First-principles data

compound & symmetry & system & theory & remark & result \\
\hline
CaHg$_3$Cd$_3$O$_6$(OH)Cl & Cm, #8 & - & r2SCAN+rVV10 & - & volume 15.5 A^3/atom \\
NaNiCoO$_4$ & C2/m, #12 & - & r2SCAN+U+rVV10 & - & volume 10.4 A^3/atom \\
calcium monouranate (CaUO$_4$) & R$\bar{3}$m, #166 & - & r²SCAN & - & volume 12.7 A^3/atom \\
La$_4$IrCu$_2$Si$_3$HCl & P3m1, #156 & - & GGA-PBEsol & - & crystal density 6.76 g/cc; energy relative to the most stable decomposition products 11 meV atom⁻¹; DOS(E$_F$) 0.58 per eV per atom \\
Na$_4$W$_{11}$Si$_{18}$ & P4/nmm, #129 & - & r2SCAN+rVV10 & - & net magnetization 0.00 μB/atom \\
Lu3TaV7SiO24 & P1 & - & HSE & the magnetic order is undecided & net magnetization 0.08 μB/atom \\
Cs$_2$Ni$_9$In$_7$Sb$_4$ & R$\bar{3}$m, #166 & non-spin-polarized & r2SCAN+rVV10 & - & crystal density 6.33 g/cc; crystal binding energy relative to isolated atoms 3.70 eV atom⁻¹; DOS(E$_F$) 0.469 per eV per atom \\
Gd$_{12}$YCu$_3$O$_{24}$ & P$\bar{1}$, #2 & - & HSE & the magnetic order is undecided & net magnetization 0.00 μB/atom \\
Hf$_{18}$Nb$_8$CuC$_{18}$N$_9$ & R$\bar{3}$m, #166 & non-spin-polarized & r²SCAN & - & ΔH$_f$ -1.18 eV atom⁻¹ \\
YCuO3 & Pbcm & - & r2SCAN+U & - & ΔH$_f$ -2.31 eV atom⁻¹ \\
HfRu(CN)6 & Fm-3m & (100) surface & r²SCAN & - & surface energy σ 0.67 J m⁻² \\
Pb$_2$Pa$_2$O$_7$ & Fd$\bar{3}$m, #227 & - & r2SCAN+rVV10 & - & ΔH$_f$ -2.88 eV atom⁻¹ \\
Ba2ZnTeF4 & Pm & - & r²SCAN & - & volume 21.5 A^3/atom \\
Ba$_2$BiScO$_6$ & Fm$\bar{3}$m, #225 & - & HSE & - & calculated VBM–CBM gap 3.55 eV \\
Sc$_3$RuC$_4$ & Immm, #71 & - & r²SCAN & - & bulk elastic modulus 193 GPa \\
Tl2WO4 & C2 & (20-1) surface & r2SCAN+rVV10 & perhaps lowered by a distortion & surface energy σ 0.34 J m⁻² \\
Au$_3$Ti$_6$N$_4$ & R3m, #160 & - & r²SCAN & the magnetic order is undecided & net magnetization 0.00 μB/atom \\
Sc2Hf3GeSe10 & P-1 & - & r²SCAN & - & ΔH$_f$ -1.48 eV atom⁻¹ \\
TlBi$_7$In$_3$IrTa$_4$O$_{28}$ (01$\bar{1}$) surface & P1, #1 & - & r²SCAN & may be polar & surface energy σ 0.89 J m⁻² \\
Th$_2$CoSi$_3$ & Fmmm, #69 & - & r²SCAN & - & volume 19.8 A^3/atom \\
ditantalum carbide (Ta$_2$C) & Pbcn, #60 & (101) slab & r²SCAN & - & surface energy σ 3.41 J m⁻² \\
WMo & Cmme & - & GGA-PBEsol & - & net magnetization 0.00 μB/atom \\
lithium metaaluminate (LiAlO$_2$) & I$\bar{4}$2d, #122 & - & r²SCAN & - & shear modulus G 60 GPa; E-modulus 150 GPa \\
Sc$_5$As$_2$Se & P4/nmm, #129 & - & r²SCAN & - & volume 20.0 A^3/atom \\